Simulation summary

Calculations on Sc6BiSbPS3 in C2 with SCAN (remark: doubtful: it includes the strain energy of another functional's geometry) yield an alloy formation enthalpy from the C2/m parent compounds Sc<sub>6</sub>Bi<sub>2</sub>PS<sub>3</sub> and Sc<sub>6</sub>Sb<sub>2</sub>PS<sub>3</sub> of 0.590 meV/atom.